DFT results

According to r²SCAN, Ag3Sc(PO4)2 [C2/m] (remark: has imaginary modes) has an optical dielectric constant of 3.74, a refractive index of 1.93, a birefringence of 0.082, a R (below Eg) of 0.101, an electronic polarizability αe of 20.2 Å³ per formula unit and a highest polar LO phonon frequency of 1161 cm-1. At the r²SCAN level, ordered Mg0.75Cd0.125Zn0.125O [P4/mmm] (at 600 K) shows a κph ∥ a of 5.6 W/m·K, a lattice thermal conductivity along the b axis of 5.6 W/m·K and a κL,c of 5.4 W/m·K. At the r2SCAN+U level, Ag3Fe(AsO4)2 [C2/m] shows an E_f of -1.1 eV atom⁻¹. At the r²SCAN level, Mg2Si [Fm-3m] shows a hole Fröhlich coupling constant of 0.35 and an electron polaron coupling constant α of 0.25.